Calculated properties

## HfTiNbVO₈ in Pm
DFT-LDA results
remark: doubtful: it includes the strain energy of another functional's geometry
HfTi₂VO₈–HfNb₂VO₈ mixing energy (P2/m endmembers as reference): -9.859 meV per atom